First-principles data

We ran HSE06 with independent particles, at long wavelengths on RbSm2CuS4 [Cmcm, #63] (wavelength: 225) and found that its independent-particle refractive index n(λ → ∞) from the HSE06 band structure is 2.32 and its static-limit birefringence Δn(0) at the HSE06 independent-particle level is 0.101.
When Tl2Mn3F8 [R-3m] (wavelength: 193) is calculated with HSE06 with independent particles, at long wavelengths, the independent-particle refractive index n(λ → ∞) from the HSE06 band structure is 1.60 and the static-limit birefringence Δn(0) at the HSE06 independent-particle level is 0.020.
When MgZnO2 [P3m1] (wavelength: 589) is calculated with HSE06 with independent particles, at long wavelengths, the independent-particle refractive index n(λ → ∞) from the HSE06 band structure is 1.74 and the static-limit birefringence Δn(0) at the HSE06 independent-particle level is 0.003.
We ran HSE06 with independent particles, at long wavelengths on MgTeO4 [P21/c, #14] (wavelength: 193) and found that its independent-particle refractive index n(λ → ∞) from the HSE06 band structure is 1.86 and its static-limit birefringence Δn(0) at the HSE06 independent-particle level is 0.064.
When ZrOTe [P4/nmm] (wavelength: 589) is calculated with HSE06 with independent particles, at long wavelengths, the independent-particle refractive index n(λ → ∞) from the HSE06 band structure is 3.08 and the static-limit birefringence Δn(0) at the HSE06 independent-particle level is 0.491.
When Y2O2Te [I4/mmm] (wavelength: 589) is calculated with HSE06 with independent particles, at long wavelengths, the independent-particle refractive index n(λ → ∞) from the HSE06 band structure is 2.45 and the static-limit birefringence Δn(0) at the HSE06 independent-particle level is 0.254.
When orthorhombic ZnSnN2 [Pna21, #33] (wavelength: 589) is calculated with HSE06 with independent particles, at long wavelengths, the independent-particle refractive index n(λ → ∞) from the HSE06 band structure is 2.38 and the static-limit birefringence Δn(0) at the HSE06 independent-particle level is 0.035.
When Ag3BiMg2O6 [R-3c, #167] (wavelength: 589) is calculated with HSE06 with independent particles, at long wavelengths, the independent-particle refractive index n(λ → ∞) from the HSE06 band structure is 2.16 and the static-limit birefringence Δn(0) at the HSE06 independent-particle level is 0.098.
We ran HSE06 with independent particles, at long wavelengths on Mg2Ge3O8 [C2/m] (wavelength: 589) and found that its independent-particle refractive index n(λ → ∞) from the HSE06 band structure is 1.77 and its static-limit birefringence Δn(0) at the HSE06 independent-particle level is 0.050.
We ran HSE06 with independent particles, at long wavelengths on β-Ga2O3 (wavelength: 589) and found that its independent-particle refractive index n(λ → ∞) from the HSE06 band structure is 1.83 and its static-limit birefringence Δn(0) at the HSE06 independent-particle level is 0.025. In experiments on Ga2O3 (C2/m), the refractive index is 1.9 (β, approximate, near infrared).
We ran HSE06 with independent particles, at long wavelengths on Cu2MgSnSe4 [I-42m] (wavelength: 248) and found that its independent-particle refractive index n(λ → ∞) from the HSE06 band structure is 2.62 and its static-limit birefringence Δn(0) at the HSE06 independent-particle level is 0.104.